Calculated properties

the reaction COOH* → CO* + OH* on Mo(110) by r2SCAN+rVV10//rev-vdW-DF2 (remark: the same calculation in rev-vdW-DF2 missed its lab check) → activation energy (E$_a$) relative to the adsorbed reactant state 0.44 eV
hfac ligand transfer from SiHOC(CF$_3$)(CHC(CF$_3$)(O))* to the Rh(111) surface to give SiH*, hfac: hexafluoroacetylacetonate by rev-vdW-DF2 (remark: this method missed its lab check) → activation energy (E$_a$) relative to the adsorbed reactant state 0.62 eV